{"compound": "β-Si3N4(0001) with 6.0 NH2 and 6.0 NH per nm²", "system": "band of the N-H stretch of hydrogen-bonded NH bonded to two Si (one mode per cell) at the reacting site after the step Ru(dmbd)(CO)3 → Ru(dmbd)(CO)2* + CO (dmbd = 2,3-dimethylbutadiene), 1.5 nm² cell", "method": "rev-vdW-DF2", "remark": "such values missed their lab check in r2SCAN+rVV10; the product may have lower forms", "harmonic wavenumber [cm-1]": 3404}